Q: What does DFT-r2SCAN give for an O atom (of a hydroxyl; neighbours Zn at 1.97 Å (which has 4 O), Ga at 2.21 Å (5 O), In at 2.25 Å (6 O); H at 0.968 Å; 0.97 Å from the defect) at interstitial H (charge +1; as a hydroxyl; nearest metals Zn at 2.5 Å, Ga at 2.7 Å, In at 2.8 Å, Zn at 2.9 Å and Zn at 3.0 Å) in amorphous InGaZnO4 of low density (5.53 g/cm³) (remark: not checked against measurements; a learned potential made the glass; without the cell's charged background, about 0.2 eV higher per unit of positive charge; with the core hole its sign may differ)?
A: The initial-state O 1s core-level binding energy shift relative to the O average in the defect-free film is 1.28 eV and the initial-state O 1s core-level binding energy shift relative to the same atom in the defect-free structure is 1.81 eV.